DFT results

r2SCAN, averaged at 300 K run on BaCu2SnS4 (space group P3121) finished: ⟨m_h*⟩ = 1.19 m₀
DFT-r2SCAN run on PdPtSi₂ (space group Pmn2₁) finished: cell volume per atom = 15 Å³ per atom
DFT-r2SCAN run on BaTa₂Se₄ (space group Imm2) finished: crystallographic density D_x = 7.67 g/cm3, energy of cohesion = 5.26 eV/atom
r2SCAN+rVV10, for its lowest face run on PbZrCl2 (space group P-6m2) finished: surface energy = 0.13 J/m², work function = 4.15 eV